Calculated properties

rev-vdW-DF2 on r²SCAN+rVV10 geometries predicts that the reaction Si-CH3 + H2 → Si-H + CH4 of one molecule with one Si-CH3 bond in hydrogenated amorphous silicon carbonitride (SiCN:H) with 39% H (modelled as Si36N22C28H54) (at one 1.87 Å bond picked as typical, with the attacked Si bonded to 1 H and 3 C, and the leaving C to 3 H and 1 Si at angles of 105°, 113° and 114° to the bond) (remark: the same calculation in r2SCAN+rVV10 missed its lab check on reaction energies; the glass is a bond-switching model) has an energy change on reaction (starting from the free gas and the empty glass, by-product lost to the gas phase, negative if energetically favoured) of -0.22 eV.

r²SCAN+rVV10 gives isolated Mo atom on substrate-free 1T-PtS2 single layer with a cross-layer S vacancy pair on nearest-neighbour top and bottom sites (remark: this method missed its lab check; includes a lasting relaxation of the sheet; the empty opening is metastable) a relative energy of the permeation transition state (reference: isolated atom) of -3.26 eV, a transition-state energy for passing through the sheet, relative to bulk Mo of 2.73 eV and an energy relative to an adatom on the pristine sheet at the transition state for passing through of -1.34 eV.

harmonic transition-state theory on rev-vdW-DF2 gives the reaction TiBr2* → TiBr* + Br* on Si-terminated C54-TiSi2(111) (remark: this method missed its lab check on barriers) a log10 of the forward rate constant in s⁻¹ at 200 °C of 8.8, a log10 of the forward rate constant in s⁻¹ at 300 °C of 9.4, a log10 of the forward rate constant in s⁻¹ at 400 °C of 9.8 and a log10 of the reverse rate coefficient in s⁻¹ per surface site at 300 °C, for unit coverages of the reacting species of 10.9.

RPBE at r²SCAN's lattice gives the Hf-H pair (Hf_Si–H_i) in alpha-quartz SiO2 (P3221, trigonal) (charge state +1, C1 symmetry) (remark: further local modes may be missing) a d(H–O) at the defect of 0.998 Å and a d(H···O) from the defect H to the closest acceptor it faces of 1.931 Å.

scalar-relativistic ωB97M-V gives a pair of neutral Be and Sn atoms in vacuum (classical trajectories on the repulsive branch of the lowest potential curve found, at the stated c.m. energy) (remark: not checked against measurements) an elastic momentum-transfer cross section Qm at 100 eV of 2.49 Å², an elastic momentum-transfer cross section Qm at 300 eV of 1.36 Å², an elastic momentum-transfer cross section Qm at 1000 eV of 0.592 Å² and an elastic momentum-transfer cross section Qm at 3000 eV of 0.245 Å².

transition-state theory on r²SCAN+rVV10 predicts that the reaction O-H* + MoO2(acac)2 → O-MoO(OH)(acac)2* (MoO2(acac)2 = bis(acetylacetonato)dioxomolybdenum) on amorphous MoO3 with 4.1 OH per nm² (a model of molybdenum's native oxide) (1.46 nm² cell, gas at 10 Pa) (remark: this method missed its lab check on sticking probabilities; an upper limit; from a constrained structure, not a true saddle; one patch of a glass that a learned potential made; the product can fall back, so it assumes a further step that takes 1 s; with estimated vibrations) has a log10 of the site-normalised net rate (s⁻¹) at 150 °C, parallel reactions not considered of -13.7, a log10 of the site-normalised net rate (s⁻¹) at 250 °C, parallel reactions not considered of -11.5, a log10 of the site-normalised net rate (s⁻¹) at 350 °C, parallel reactions not considered of -11.5 and a log10 of the site-normalised net rate (s⁻¹) at 450 °C, parallel reactions not considered of -12.3.

harmonic transition-state theory on r²SCAN+rVV10//rev-vdW-DF2 predicts that the reaction cyclo[C(CHC)CCCHCH]* → cyclo[CCCCHCH]* + CHC* on Ru(10-15) (remark: the same calculation in rev-vdW-DF2 missed its lab check on barriers) has a log10 of the forward rate constant in s⁻¹ at 200 °C of 1.1, a log10 of the forward rate constant in s⁻¹ at 300 °C of 3.2, a log10 of the forward rate constant in s⁻¹ at 400 °C of 4.7 and a log10 of the reverse rate coefficient in s⁻¹ per surface site at 300 °C, for unit coverages of the reacting species of 2.1.

r²SCAN+rVV10 gives a Cl atom (in Cl3Ti; bonded to Ti, and to Rh of the surface; one of 2 alike) of the adsorbed product of the step TiCl4 → TiCl3* + Cl* on clean Rh(111) surface (at a coverage of 1.01/nm²) (remark: the product may have lower forms) a r(Cl-Ti) of 2.31 Å, a Cl–Rh bond length to the surface of 2.44 Å and a vertical distance above the highest heavy atom of the adsorbate-free surface of 2.5 Å.

transition-state theory on optB88-vdW//r²SCAN+rVV10 gives MoO2Cl2 adsorbed on a full inhibitor layer of CF3COOH (bound by CF3COOH → C2OF3* + O* + ½ H2; 3.9 per nm²) on clean Mo(110) surface (in-plane cell area 1.54 nm², pressure of the gas 10 Pa) (remark: not checked against measurements; with estimated vibrations) a base-10 logarithm of the equilibrium fractional coverage of the intact adsorbate at 400 °C, without reactions of -2.8.

GGA-PBEsol predicts that anatase TiO2 with 1 Sn for Ti in 8 formula units ((101) film at -2% biaxial strain, space group Cm, the ideal anatase cell's axes) (remark: not checked against measurements) has a lattice parameter along the a axis of 3.829 Å, a b of 3.711 Å, a c lattice parameter of 9.674 Å, a V/f.u. of 34.34 Å3 and a largest cell-angle deviation Δθ_max from 90° of 2.4 deg.

r²SCAN+rVV10//rev-vdW-DF2 predicts that the Ir(CH2CHCH2)2 + O → Ir(CH2CHCH2) + CH2CH(CH2)O reaction with all species adsorbed on Ir(111) (remark: the same calculation in rev-vdW-DF2 missed its lab check; the barrier may be far too high, as the path may not begin at the reactant's lowest pose; only an estimate, as no saddle converged) has an activation barrier with respect to the separately adsorbed reactants of 2.00 eV.

rev-vdW-DF2 gives solid Zn4(dmae)4(Me)4 (molecular crystal, space group P42/n, 2 formula units per primitive cell) a mass density of 1.492 g cm⁻³, a lattice constant a of 13.343 Å, a lattice constant c of 8.429 Å and a lowest Γ-point optical phonon wavenumber of 22 cm-1.

ωB97M-V//ωB97X-D3(BJ) predicts that the gas-phase dissociation n-Si4H10⁺ → SiH3SiH2SiH2⁺ + SiH3 (parent molecule: tetrasilane) (remark: not checked against measurements) has a dissociation energy at 0 K of 1.22 eV.

HSE06 on r²SCAN+rVV10 geometries predicts that polar orthorhombic (Pca21) HfO2 with Y on 3.12% of the cation sites and Ta on 3.12% of the cation sites (unstressed, a single quasi-random Hf30YTaO64 supercell, uniform P reversal in which polar and spacer layers trade places) (remark: not checked against measurements; may be too low, as this method's own top may lie elsewhere; another path to the same state is lower) has an energy barrier to polarisation reversal, ΔEb of 41.6 meV per formula unit.

HISS gives an O vacancy near the interface of SiO2 on Si3N4 (1.5 Å into the amorphous SiO2 from interface 1, at a site bonded to 2 Si) (remark: one site in one model; includes a wider rearrangement of the stack; the carrier is trapped on other atoms nearby; not converged with the cell's size; the same calculation in HSE06 missed its lab check) a spacing of the (q/q−1) and (q+1/q) charge transition levels, U_eff = ε(q/q−1) − ε(q+1/q), at q = +1 of -2.19 eV.

r²SCAN predicts that the fcc Cu(001) / Al-terminated L12 Al3Sc(001) junction (listed from the bottom up, matched at 13:5 surface cells, strained by up to 0.1%, each crystal's close-packed rows turned from the last one's by 15°) (remark: this method missed its lab check; an idealized interface) has a work of adhesion between the lower Cu and the upper Al3Sc of 2.78 J/m².

r²SCAN predicts that an O atom (bonded to 2 In, 1 Ga and 1 Zn; 2.88 Å from the defect) at interstitial H (charge -1; as H on metal; nearest metals Zn at 1.7 Å, In at 1.9 Å, Zn at 2.5 Å, In at 2.9 Å and Zn at 3.2 Å) in amorphous oxide with a metal composition of In:Ga:Zn = 1:1:4 (remark: not checked against measurements; a learned potential made the glass; usually not the lowest form at this charge; without the cell's charged background, about 0.2 eV higher per unit of positive charge; with the core hole its sign may differ) has an O 1s XPS binding energy shift (initial-state approximation) referenced to the mean of all O sites in the defect-free film of -0.30 eV and an O 1s BE shift (initial state only, same atom, defective minus pristine) of 0.08 eV.

RPBE predicts that diffusion of the pair of substitutional Al and a vacancy on Ti sites along the Σ13 (510)[001] symmetric tilt grain boundary in rock-salt TiN (remark: not checked against measurements) has a defect segregation energy with respect to bulk TiN (negative = bound) of -0.57 eV.

B3LYP-D4/C-PCM gives the second intermediate along the pathway by which HF breaks the Si–Ge bond of SiH(GeH3)2-GeH3 (a cluster representing SiGe) in water (3 further explicit waters, etchant at 1 mol/L, associative path; at this point: with the bond broken and a new group on the center) a Si–Ge distance to the leaving group of 3.850 Å, a new-bond length d(Si–F) of 1.669 Å and an entering group–reaction centre–leaving group bond angle of 177 deg.

r²SCAN on r²SCAN+rVV10 geometries gives reacted GeCl4 (split into Cl3Ge (on Al and O) and Cl (on Al)) on clean α-Al2O3(0001) (at a coverage of 0.73/nm²) (remark: other products may be lower) a ΔE_vac relative to the adsorbate-free surface of 0.71 eV.

TASK on r²SCAN geometries predicts that In2O3 (Ia-3) doped with tantalum to 9.5×10²⁰ cm⁻³ (3.12% of the indium sites) (charge-neutral periodic doping, site bonded to 6 oxygen atoms, cell fixed to the undoped r2SCAN lattice, dopant site symmetry 2, no spin-orbit interaction) (remark: not checked against measurements; another form is close in energy, and other methods may prefer it) has a doped-to-undoped band velocity ratio at the Fermi surface, corrected for supercell band folding of 0.87, a band-unfolding weight on the Fermi surface of 86 %, a Ta character of the band at the Fermi surface of 7.4 % and a band weight on replaced host atom (undoped, at FS) of 1.7 %.

r²SCAN predicts that an O atom (bonded to 2 In and 1 Ga; 3.36 Å from the defect) at interstitial H (charge -1; as H on metal; nearest metals In at 1.8 Å, Ga at 1.9 Å, Ga at 2.5 Å, Ga at 2.8 Å and In at 3.8 Å) in amorphous InGaZnO4 (cooled at 3 K/ps) (remark: not checked against measurements; a learned potential made the glass; usually not the lowest form at this charge; includes a lasting rearrangement of the glass; without the cell's charged background, about 0.2 eV higher per unit of positive charge; with the core hole its sign may differ) has an O 1s XPS binding energy shift (initial-state approximation) referenced to the mean of all O sites in the defect-free film of -0.15 eV and an O 1s BE shift (initial state only, same atom, defective minus pristine) of -0.05 eV.

HSE06 on r²SCAN+rVV10 geometries predicts that HfO2:Ti (Pca2₁, Ti on 6.25% of cation sites) ((001) film, 0% epitaxial strain, one Hf30Ti2O64 SQS supercell) (remark: not checked against measurements) has a theoretical energy gap (counting any defect levels) of 4.68 eV.

B2GP-PLYP-D3(BJ)//ωB97X-D3(BJ) predicts that the gas-phase dissociation La(iPrCp) → La + iPrCp (remark: not checked against measurements; a ground state's spin is unsure; spin-contaminated; an atom's spin-orbit lowering may be too small) has a BDE(0 K) of 4.24 eV.

rev-vdW-DF2 on r²SCAN+rVV10 geometries predicts that Ni adatom on freestanding h-BN (monolayer) with a four-atom pore, made by removing one N and its three neighbours, with all 6 rim atoms replaced by O (remark: the same calculation in r2SCAN+rVV10 missed its lab check) has an E_bind at the most favourable binding site, free-atom reference, positive when bound of 0.53 eV, a relative energy of the permeation transition state (reference: isolated atom) of -0.22 eV, a most favorable site energy, adatom on the perfect sheet as reference of 0.59 eV and an energy relative to an adatom on the pristine sheet at the transition state for passing through of 0.89 eV.

ωB97M-V//ωB97X-D3(BJ) gives gaseous YCl3(C2H4) (name: trichloro(ethylene)yttrium) a C 2p character of the excess-electron orbital in the relaxed anion of 71 %, an Y 4d character of the excess-electron orbital in the relaxed anion of 12 %, an excess-electron orbital weight outside the occupied free-atom shells (relaxed anion) of 9 % and a r_rms (added-electron orbital, anion at its optimized geometry) of 1.8 Å.

RPBE on r²SCAN+rVV10 geometries predicts that one Mo adatom on unsupported monolayer graphene bearing a divacancy in the 555-777 configuration (remark: not checked against measurements; the saddle is unconfirmed) has a ΔE‡ for passage through the sheet, relative to the landing site of 3.34 eV.

r²SCAN gives polar orthorhombic (Pca21) HfO2 with Y on 6.25% of the cation sites and Ta on 6.25% of the cation sites ((001) film at -2% biaxial strain, one quasi-random Hf28Y2Ta2O64 cell, single domain, axis 1 the long one and 3 along the polarization as counted from fluorite) (remark: not checked against measurements) a piezoelectric tensor element e33 of -0.67 C m⁻², a piezoelectric tensor element e31 of -1.05 C m⁻², a piezoelectric tensor element e32 of -1.43 C m⁻², a piezoelectric tensor element e15 of -0.05 C m⁻² and a piezoelectric tensor element e24 of 0.82 C m⁻².

PBEsol on r²SCAN geometries predicts that Cu migration by the vacancy mechanism in NbN (P-6m2) (on N's site, paired with a vacancy of N) (remark: the same calculation in r2SCAN missed its lab check) has a diffusion activation energy at constant vacancy concentration of 1.90 eV.

PBEsol (partly with r²SCAN force constants) + T-matrix and Boltzmann transport gives Si-site Mo in 4H-SiC (4H, Si(k) site, neutral charge state, 2 unpaired electrons, defect concentration 1×10²⁰ cm⁻³, directionally averaged) (remark: the same calculation in r2SCAN missed its lab check; leaves out scattering by the defect's spin or reorientation; from a small supercell, whose images affect the defect strongly) a lattice thermal conductivity at 300 K with a boundary scattering length of 20 nm of 25.1 W/mK, a lattice thermal conductivity at 300 K with a boundary scattering length of 100 nm of 53.0 W/mK and a lattice thermal conductivity at 300 K with a boundary scattering length of 1000 nm of 84.7 W/mK.

r²SCAN + Boltzmann transport with a constant mean free path gives BaCuN (C2/c) (r2SCAN structure, axes b < c < a) (remark: this method missed its lab check; its Fermi surface is small, so slight doping could change this greatly; it has a gap, or nearly one, in some functional, so may be no metal; the bands' parts of the mean Hall coefficient nearly cancel, so unequal scattering could change even its sign; so anisotropic that a polycrystal's value can lie far from the mean) an apparent carrier concentration from the magnitude of the mean Hall coefficient at 295 K of 0.0147 ×10²² cm⁻³ and a ratio of Hall mobility to mean free path (in nm) at 295 K of 3.65 cm²/(V s).

r²SCAN+rVV10//rev-vdW-DF2 predicts that the surface reaction CH3CHCH2N(CH3)CH3_ads → CH3N(CH3)CH2CHCH2_ads + H_ads on NiSi(111), Ni/Si termination (remark: not checked against measurements) has a reaction energy with each species adsorbed separately of -0.27 eV.